Simulation summary

When RbCeSe4 (space group No. 125) is calculated with r²SCAN+rVV10, the effective mass of electrons is 0.98 m₀.

When Li2Sr3Zn2P4 (space group No. 164) is calculated with r²SCAN with spin–orbit coupling, the spin splitting of the valence band is 0.00 meV, the spin-splitting parameter α of the valence band is 0.00 eV Å, the spin-orbit-induced spin splitting in the conduction band is 0.00 meV and the linear spin-splitting coefficient of the conduction band is 0.00 eV Å.

When Y2ScMgO (space group P4/mmm) is calculated with r²SCAN, the L* (CIELAB colour) is 78, the a* value is -3, the b* (CIELAB color) is 3 and the CIELAB chroma C* is 4.

When Y6C3TeS2 (space group C2/m) is calculated with r²SCAN, the interband ε2 at 3 eV is 4.9 and the interband ε2 at 5 eV is 8.2.